First-principles data

Formula & Space group & System & Theory & Result \\
\hline
WSTe & R3m & (0001) in-plane biaxial strain of -1% & HSE06+D3(BJ) & theoretical lowest direct band-gap energy E$_{dir}$ 2.065 eV \\
ZnInAsSe & R3m & - & HSE06 & theoretical lowest direct band-gap energy E$_{dir}$ 0.945 eV; orientationally averaged effective hole mass (harmonic average) 0.155 m_e \\
W$_{3}$MoS$_{4}$O$_{4}$ & Pm & -3% uniaxial strain parallel to [100] & LDA & theoretical lowest direct band-gap energy E$_{dir}$ 1.183 eV \\
Zr$_{3}$S$_{3}$Se$_{2}$Te & R3 & - & r2SCAN+D3(BJ) & theoretical lowest direct band-gap energy E$_{dir}$ 1.228 eV \\